Calculated properties

the elementary step RhF4* → RhF3* + F* on RhAl(110) (Al/Rh termination, C precoverage 7.9 nm⁻²) (slab cell with a surface area of 1.01 nm²) was studied in optB88-vdW//rev-vdW-DF2 (remark: the same calculation in rev-vdW-DF2 missed its lab check on clean surfaces' barriers; the surface itself rearranges; a bond is so stretched that an adsorbate may be little more than its pieces; the layer rearranges into a lower form than its reference; an adsorbed state may be short-lived; the layer rearranges into a higher form than its reference, and a lower one may exist; the layer has a lower arrangement that the search missed; counts from the reactant's rearranged layer; may include a further rebuilding of the surface; the layer is metastable; no saddle was found on the path; further bonds break past the saddle), where its energy of the proposed path's top above the separately adsorbed products equals 2.01 eV.
A Zn atom (bonded to 4 O; 2.87 Å from the defect) at interstitial H (charge -1; as H on metal; nearest metals Zn at 1.7 Å, In at 1.9 Å, Zn at 2.9 Å, Zn at 3.3 Å and Zn at 3.4 Å) in amorphous In-Zn oxide (In:Zn = 1:1) was studied in DFT (r2SCAN) (remark: not checked against measurements; a learned potential made the glass; usually not the lowest form at this charge; includes a lasting rearrangement of the glass; without the cell's charged background, about 0.2 eV higher per unit of positive charge; with the core hole its sign may differ), where its initial-state Zn 1s binding-energy shift (relative to its element's mean in the defect-free film) equals 0.09 eV and its initial-state Zn 1s binding-energy shift (relative to the same atom without the defect) equals 0.38 eV.
Os replacing Al (Os_Al) in AlN (charge +2, spin 1/2, about Cs symmetry, nucleus: Al with 4 N at 1.87 to 1.95 Å, 3.25 Å from the atom with the most spin, mean of 2 alike) was studied in DD-PBE0 on HSE06 geometries (remark: the isotropic part lacks core polarization), where its isotropic ²⁷Al hyperfine coupling a equals 6.37 MHz and its axial ²⁷Al hyperfine coupling b (A∥ = a + 2b) equals 1.99 MHz.
the reaction of the F⁻ anion with the silicon nitride model compound SiF3-N(SiH3)2 to break the Si–N bond under aqueous conditions (explicit solvation by 4 further H2O, 1 mol dm⁻³ etchant, associative mechanism as an alternative to the lowest route found) was studied in PBE0-D3(BJ)/SMD//B3LYP-D4 (remark: this method missed its lab check; rough, as a constrained structure stands in for a saddle; ωB97M-V's Si-N barriers are far below those from measured etch rates), where its Gibbs energy barrier at 25 °C (largest rise from the reactants or any minimum reached first) equals 51.2 kJ/mol.